Compound; System; Method; Remark; ΔEB(O 1s) with respect to the pristine-film O average [eV]
a-InGaZnO4; "O atom (of a hydroxyl; neighbours Ga at 1.90 Å (which has 4 O), In at 2.29 Å (5 O); H at 0.985 Å; 0.98 Å from the defect) at interstitial H (charge +1; as a hydroxyl; nearest metals Ga at 2.4 Å, Zn at 2.5 Å, In at 2.7 Å, Ga at 2.8 Å and In at 3.1 Å)"; r2SCAN ΔSCF; "a learned potential made the glass; without the cell's charged background, about 0.2 eV higher per unit of positive charge"; 1.16